gas-phase protonolysis TS for Ta(CH$_3$)$_3$(OH)Cl + H$_2$O → Ta(CH$_3$)$_3$(OH)$_2$ + HCl, singlet path / ωB97X-D3(BJ) / interatomic distance R(H-Cl) of the incipient bond: 1.52 Å / Mayer bond order of the developing hydrogen–chlorine bond: 0.57